compound; space group; theory; density of states within about 0.4 eV of the Fermi energy [states/eV per atom]
Zr₅Sb₃; P6₃/mcm; DFT-PBEsol; 0.864